## bare Mo(110), band of the antisymmetric Mo-C stretch of C bonded to three Mo, O and W (the 3rd highest in wavenumber of 3 such; one mode per cell) at the reacting site after the step W(CO)6 → W(CO)5* + CO*, 1.1 nm² cell
PBEsol results
remark: such values missed their lab check in r2SCAN+rVV10; the product may have lower forms
harm. freq.: 334 cm⁻¹

## the reaction Ru(hfac)2(CO)2* → Ru(hfac)2(CO)* + CO* on Ru(0001) precovered with 3.8 NH per nm², 1.59 nm² cell, hfac: hexafluoroacetylacetonate
rev-vdW-DF2 results
remark: this method missed its lab check on clean surfaces' barriers; any barrier to entering the layer is left out
transition-state energy relative to the gas-phase reactant: -2.76 eV

## amorphous Ga-Zn oxide (Ga:Zn = 1:1), Ga atom (bonded to 4 O; 3.06 Å from the defect) at interstitial H (charge -1; as H on metal; nearest metals Zn at 1.7 Å, Zn at 1.8 Å, Ga at 3.0 Å, Ga at 3.1 Å and Ga at 3.1 Å)
r²SCAN results
remark: such values missed their lab check; a learned potential made the glass; usually not the lowest form at this charge
⁷¹Ga quadrupole coupling constant (C_Q): -17.1 MHz
η (EFG): 0.71

## Nb-doped ZnO (P63mc, 1.39% of Zn sites substituted, 5.9×10²⁰ cm⁻³), neutral dopants repeated periodically, r2SCAN lattice constants of the undoped host, site symmetry m (Cs), SOC neglected
r²SCAN results
remark: not checked against measurements; another form is close in energy, and other methods may prefer it
Nb-projected weight of the conduction-band edge: 0.6 %
CBM spin splitting (minority − majority): 0.010 eV

## initially bare HfN(100), after adsorbing 29.4 F per nm², 0.81 nm² cell
r2SCAN+rVV10 results
remark: a rebuilt layer, which a real surface needn't reach; the slab may be too thin
work function: 6.98 eV
shift in work function (ΔΦ) caused by the surface modification: 4.53 eV

## amorphous Si3N4 with 4.3 NH2/nm² and 4.3 NH/nm², band of the bend of NH bonded to Hf and Si (mixed with the Si-N stretch of NH bonded to Hf and Si; Hf-N stretch of NH bonded to Hf and Si; one mode per cell) at the reacting site after the step N-H* + HfCl4 → N-HfCl3* + HCl, lateral cell size 1.2 nm²
r2SCAN+rVV10 results
remark: one small patch, and a learned potential made the glass; the product may have lower forms
portion of the band attributable to the stated motion: 47 %

## H diffusion along the coincidence interface of Rh(111) with Ti(0001), matched at 16:13 surface cells, rotated by 13.9°, Ti strained by 1.6% and 1.6%
RPBE results
remark: the same calculation in r2SCAN missed its lab check; an idealized interface; the defect probably lies lower away from the interface; a lower state lies just beyond the searched zone
relative stability of the H interstitial (energy above the lowest-energy H state there): 0.00 eV

## Ni(111) with 1.2 Cl per nm² on its terrace, etch step *Ni + *Cl → NiCl(g) (the Ni is an adatom, and takes Cl from the terrace), 0.83 nm² cell
RPBE//r2SCAN+rVV10 results
remark: not checked against measurements; a higher saddle may lie on the way
Ea: 0.21 eV
Ea,rev (from the adsorbed products): 0.18 eV

## hydroxylated bixbyite In2O3(111), with 3.4 bridging OH per nm², reaction O-Sn(tBu)(NMe2)2* + H2O → O-Sn(tBu)(NMe2)(OH)* + HNMe2 (co-reactant's ligand exchange; following O-H* + Sn(tBu)(NMe2)3 → O-Sn(tBu)(NMe2)2* + HNMe2; the grafted Sn is bonded to one O of the surface), 1.78 nm² cell
r2SCAN+rVV10 results
ZPE contribution to the surface reaction barrier Ea, referenced to the adsorbed reactant: -0.10 eV
ZPE(TS) − ZPE(separated reactants): -0.02 eV
ΔZPE_ads before reaction: 0.08 eV
ΔE_ZPE of the overall reaction, from separated reactants to separated products: 0.11 eV

## corundum-type Ga2O3, substitutional Fe on the Ga site, q = +2, S = 3/2, n_def = 1×10²⁰ cm⁻³, without phonon–carrier scattering, orientational average
PBEsol (partly with r2SCAN force constants) + T-matrix and Boltzmann transport results
remark: the same calculation in r2SCAN missed its lab check on dopants that give free carriers; the defect's scattering is probably a little low; leaves out scattering by the defect's spin or reorientation
κph at 300 K for a 20 nm phonon-boundary scattering length: 5.24 W/(m K)
κph at 300 K for a 100 nm phonon-boundary scattering length: 7.92 W/(m K)
κph at 300 K for a 1000 nm phonon-boundary scattering length: 11.6 W/(m K)

## (110) surface of ZnF2 with one extra ZnF2 unit, ligand transfer F* + HCl → Cl* + HF, which hands Cl to the added Zn atom (originally bonded to 5 F), lateral cell area of 1.65 nm²
HSE06-D3(BJ)//r2SCAN+rVV10 results
remark: not checked against measurements
energy of the lowest-energy bound state located relative to the separated reactants: -1.21 eV

## Si-terminated bare CoSi2(111) surface (outermost trilayer Si-Co-Si), surface Co atom (bonded to 7 Si, and to W of the adsorbate; 0.7 Å below the adsorbate-free surface's top heavy atom) beside intact adsorbed WOCl4, surface concentration Γ = 0.91 nm⁻²
PBEsol ΔSCF on r2SCAN+rVV10 geometries results
remark: its lab check passed, but had no case like this; partly dissociated, with a bond stretched by over 18%; at best metastable, as a reacted form is lower
Co 2p3/2 binding energy shift relative to the substrate peak: -0.01 eV

## W on Ga's site near the interface of amorphous Al2O3 on β-Ga2O3(-201), distance into β-Ga2O3 from interface 1: 2.3 Å
r²SCAN results
remark: one site in one model; shallow levels aren't counted
thermodynamically stable charge state with Fermi level at the valence band edge of β-Ga2O3: 3 e
stable charge with the Fermi level at the CBM of β-Ga2O3: 1 e

## shorted capacitor of wurtzite Al0.67Sc0.33N (0001) on Pt(111) and under Ti(0001), 8 cation planes thick, ordered alloy with zigzag chains of the rarer cation, fcc Pt and hcp Ti strained to fit the film, single domain, polarized toward the top interface
LDA on r2SCAN+rVV10 geometries results
remark: not checked against measurements; an electrode reconstructed; an interface reacted
E⊥ in the film (normal to the film plane, negative if opposing P): -3.6 MV/cm

## wurtzite ZnO (space group P63mc), Os on Zn's site, charge +3, spin 1/2, about Cs symmetry, nucleus: Zn with 4 O at 1.95 to 2.08 Å, 3.43 Å from the atom with the most spin
HSE06 results
remark: the isotropic part lacks core polarization
⁶⁷Zn HFC tensor eigenvalue of least magnitude: 5.62 MHz
principal component of A(⁶⁷Zn) with the second-largest absolute value: 5.73 MHz
principal component of A(⁶⁷Zn) with the largest absolute value: 8.08 MHz

## polar orthorhombic (Pca21) Hf0.5Zr0.5O2 with uncompensated vacancies on 1.56% of the O sites, (001) film at 0% biaxial strain, one quasi-random Hf16Zr16O63 cell, uniform polarization reversal with the polar and spacer layers swapping roles
HSE06 on r2SCAN+rVV10 geometries results
computed VBM–CBM gap (at the transition state): 2.33 eV

## Ge–Si bond oxidation in Ge(SiH3)2(OH)-SiH3 (SiGe model cluster) by aqueous ClO⁻, microsolvated by 3 additional H2O, c(etchant) = 1 mol/L, oxidation in multiple steps
LC-ωPBE-D3(BJ)/SMD//B3LYP-D4 results
remark: this method missed its lab check; the change with temperature is unreliable; only the oxidant's O transfer was searched, and its Cl transfer may be much faster; ωB97M-V's barriers for Ge and SiGe are far above those from measured etch rates
base-10 logarithm of the per-bond Eyring rate in s⁻¹ at 80 °C and an etchant concentration of 1 mol L⁻¹: 2.5

## pristine (111) facet of Ir, ordered monolayer of the phosphonic acid C12H11O3P (R-PO(OH)2 → RPO3H* + ½ H2, R = biphenyl-4-yl), 4.49 molecules/nm², 2 per cell
rev-vdW-DF2 results
remark: this kind of calculation missed its lab check; such tilts were far too large
tail tilt ⟨θ⟩ from the surface normal: 16.5 °

## 3R-MoS2, substitutional Ag on the Mo site
r2SCAN+rVV10 with HSE06 band edges results
no-phonon line energy for electron trapping by the defect in charge state 0: 0.85 eV
lattice reorganization energy λ (e⁻ capture, initial q = 0): 0.04 eV
spectral width of the emission at T = 300 K (e⁻ capture, initial q = 0): 0.11 eV

## Ga_As near the Al2O3/As-terminated GaAs(001) interface, 6.5 Å into the GaAs from interface 2, the lower As-terminated (001) face of GaAs against Al2O3, at a site bonded to 4 Ga, Fermi level at the VBM of GaAs, against α-Ga and grey As
r²SCAN results
remark: one site in one model; not checked against measurements
E_form(q = -1): 2.48 eV
E_form(q = -2): 3.06 eV

## perovskite BaZrO3 with 2 Gd substituting for Ba and 1 Ba vacancy per 8 formula units, most stable configuration found, relaxed to zero stress, Pmm2, apc ≤ bpc ≤ cpc
PBEsol on r2SCAN+rVV10 geometries results
remark: not checked against measurements
mean Born dynamical charge of zirconium in the a direction: 5.76 e
average Z*bb(Zr): 5.98 e
Born effective charge along c averaged over all Zr ions: 5.88 e
mean Born dynamical charge of oxygen in the a direction: -2.78 e
average Z*bb(O): -2.89 e
Born effective charge along c averaged over all O ions: -2.86 e

## pristine (110) facet of Nb, ordered monolayer of the carboxylic acid C19H38O2 (R-COOH → RCOO* + ½ H2, R = octadecyl)
r2SCAN+rVV10 on rev-vdW-DF2 geometries results
remark: not checked against measurements; a small difference, which magnifies errors; at one density or more, a carboxylate has bent over, and binds through its carbon too
incremental reaction energy per added molecule (3.72 → 4.34 nm⁻², negative if exothermic): -3.6 eV
incremental reaction energy per added molecule (4.34 → 5.21 nm⁻², negative if exothermic): -4.1 eV

## C (space group Fd-3m), Ga on C's site, charge 0, spin 1/2, about C3v symmetry, nucleus: C with 3 C at 1.50 to 1.52 Å and 1 Ga at 1.78 Å, 2.92 Å from the atom with the most spin, mean of 3 alike
DD-PBE0 on HSE06 geometries results
isotropic HFCC for ¹³C: 1.48 MHz
anisotropic ¹³C HFC A_aniso (A∥ = A_iso + 2A_aniso): 4.75 MHz
integrated spin magnetization in the atom's Voronoi volume: 0.034 electrons

## heavily S-doped GaAlAs2 (P-4m2) with 1.56% substitution on the As sublattice (3.4×10²⁰ cm⁻³), ordered alloy phase, periodic dopants in the neutral charge state, undoped r2SCAN lattice vectors, spin-orbit effects omitted
r²SCAN results
remark: the same calculation in HSE06 missed its lab check
rigid-band blue shift of the absorption edge of the undoped host at the same electron density: 0.312 eV
optical mass for the same number of electrons added to the frozen bands of the undoped host: 0.277 m_e
unscreened plasma energy of the undoped host in the rigid-band approximation at the same electron concentration: 1.31 eV

## the aqueous cleavage of the Si-Sb bond of SiF3-SbH2 (a cluster model of antimony-doped silicon) by HF, 3 further explicit waters, etchant at 1 mol/L, an alternative to the lowest path found, associative path
ωB97M-V/C-PCM//B3LYP-D4 results
remark: this method missed its lab check
Gibbs free energy barrier at 25 °C (largest rise from the reactants or any preceding minimum): 72.3 kJ/mol

## α-cristobalite SiO2(101) with a single-silanol surface concentration of 4.9 × 10¹⁴ cm⁻², reaction O-GaEt2* + H2 → O-GaHEt* + C2H6 (co-reactant's ligand exchange; following O-H* + GaEt3 → O-GaEt2* + C2H6; the grafted Ga is bonded to one O and one OH of the surface), periodic cell with a 1.63 nm² cross section
transition-state theory on RPBE//r2SCAN+rVV10 results
remark: r2SCAN+rVV10 missed its lab check on barriers
log10 of the barrier-crossing rate in s⁻¹ per vacant site from the gas phase at 100 °C and 1 Torr: -18.2
log10 of the barrier-crossing rate in s⁻¹ per vacant site from the gas phase at 200 °C and 1 Torr: -13.4
log10 of the barrier-crossing rate in s⁻¹ per vacant site from the gas phase at 300 °C and 1 Torr: -10.3
log10 of the barrier-crossing rate in s⁻¹ per vacant site from the gas phase at 400 °C and 1 Torr: -8.1

## gas-phase ligand-exchange reaction HfH(CH3O)3 + AlH3 → HfH2(CH3O)2 + AlH2(CH3O)
transition-state theory with Eckart tunneling on r2SCAN-D4//ωB97X-D3(BJ) results
remark: not checked against measurements; in ωB97M-V at 300 °C it's limited by the products' separation, so only an upper bound; overstated, as the saddle lies below the reactants; the pair may be trapped as a complex
common logarithm of the high-pressure limiting rate coefficient in cm³ molecule⁻¹ s⁻¹ at 100 °C: -14.3
common logarithm of the high-pressure limiting rate coefficient in cm³ molecule⁻¹ s⁻¹ at 200 °C: -12.7
common logarithm of the high-pressure limiting rate coefficient in cm³ molecule⁻¹ s⁻¹ at 300 °C: -11.7
common logarithm of the high-pressure limiting rate coefficient in cm³ molecule⁻¹ s⁻¹ at 400 °C: -10.9

## ferroelectric LiNbO3 (space group R3c), Y on Nb's site
r2SCAN with HSE06 band edges results
remark: less sure for a partly filled d or f shell; the host's gap is unsure; the carriers probably lie mostly on the host's atoms
ε(0/2−) − Ev: 1.42 eV
Ec − ε(0/2−): 3.61 eV

## monoclinic HfO2, substitutional Ti on the Hf site complexed with an interstitial H atom, total magnetization (μB): 1 for q = 0, 0 for q = -1, metastable minimum for q = 0
DD-r2SCAN results
remark: one charge is never the lowest (negative U); a lower electronic state was found; one vibration describes it poorly; the host also self-traps holes; such values missed their lab check
free-to-bound emission linewidth at 0 K (hole capture in charge state -1): 0.55 eV

## InAs (space group F-43m), under a constant hydrostatic tension of 2 GPa, in shear on (111) along [11-2], other stresses relaxed, stress and strain counted from the hydrostatic state
PBEsol results
shear stress (true) at 1.4% applied shear strain: 0.29 GPa
shear stress (true) at 3.5% applied shear strain: 0.70 GPa
shear stress (true) at 7% applied shear strain: 1.31 GPa
shear stress (true) at 10.5% applied shear strain: 1.85 GPa
shear stress (true) at 14% applied shear strain: 2.30 GPa
shear stress (true) at 17.5% applied shear strain: 2.67 GPa

## bare VN(100) slab, recoil ejection of V from the surface, T = 0 K, cell area A = 0.67 nm², E_recoil = 8.125 eV, outward and ⊥ surface, V bound to 5 substrate N atoms, height −0.33 Å relative to the topmost atom, single trajectory
r2SCAN molecular dynamics results
normal kinetic energy of the V atom at 110.62 fs: 0.71 eV
normal kinetic energy of the V atom at 141.49 fs: 0.51 eV

## interstitial hydrogen in amorphous gallium zinc oxide (Ga:Zn = 1:2), mean value over the sites
r2SCAN + transition-state theory results
remark: a learned potential made the glass; not checked against measurements; in r2SCAN it would probably ionise first at some sites
log10 of the hop rate (s⁻¹) for the lowest-barrier H jump between metal atoms, charge state -1, 100 °C: 2.6